crystal, space group, theory, result
WNi6Au, #123, r2SCAN meta-GGA, worst-axis ρ_0λ 53.2 ×10⁻¹⁶ Ω m²
Ba5Al5Bi, P-6m2, r2SCAN meta-GGA, worst-axis ρ_0λ 181 ×10⁻¹⁶ Ω m²
Mg10Ag3Ga3, #189, r2SCAN meta-GGA, worst-axis ρ_0λ 21.4 ×10⁻¹⁶ Ω m²
Sc2CrAuC, P4/mmm, r2SCAN meta-GGA, worst-axis ρ_0λ 26.4 ×10⁻¹⁶ Ω m²; current spin polarization 7 %